tetragonal BaCdSbF in P4/nmm; HSEsol; net magnetic moment μ 0.00 μ_B/atom
CrN2 in P63/mmc; DFT-r2SCAN; net magnetic moment μ 0.00 μ_B/atom
tetragonal MgHgCd2S4 in I-42m; DD-RSH-CAM with spin-orbit coupling; theoretical bandgap 2.76 eV
hexagonal Fe3GaGe2 in P6/mmm, wavelength: 413, thickness: 10; DFT-r2SCAN; yellowness (b*) 4; C* 4; solar absorptivity of a planar surface 47 %; visible light transmittance of a film 10 nm thick 21 %; photon-energy span of the hyperbolic band 0.00 eV; polarization-dependent reflectance difference (413 nm) 8 points